CaAuAs (space group P-6m2) by DFT (PBEsol) -> softest optical mode frequency at q = 0 (negative if unstable) 21.25 cm^-1
HfZr₂Ni (space group P4/mmm) by DFT (PBEsol) -> softest optical mode frequency at q = 0 (negative if unstable) 99.53 cm^-1